interstitial B at the coincidence interface of IrAl(110) with O-terminated α-quartz SiO2(0001), one solute atom per 1.27 nm², matched at 10:6 surface cells, rotated by 0°, SiO2 strained by 1.4% and -0.6% | DFT (PBEsol) (remark: the same calculation in r2SCAN missed its lab check; an idealized interface, with no sites tried inside the SiO2; the partner has distorted; the conductor would break within itself first; the fracture surfaces are metastable; the bare oxygen-rich face may have a lower form) | solute-induced change in the work of separation per solute atom in the Rice-Wang model, solute on the IrAl side after fracture (negative = embrittling): 0.85 eV